compound, symmetry, theory, result
Cs₂RbAsO₄, Imm2, r2SCAN shifted to the HSE06 gap, refractive index n_a at 589 nm 1.66; refractive index n_b at 589 nm 1.65; refractive index for 589 nm light polarised parallel to the c-axis 1.67
MoFe₄Ir intermetallic, F4̄3m, r2SCAN, real part of the dielectric constant at a wavelength of 633 nm 1.3; dielectric loss factor ε″ at 633 nm wavelength 41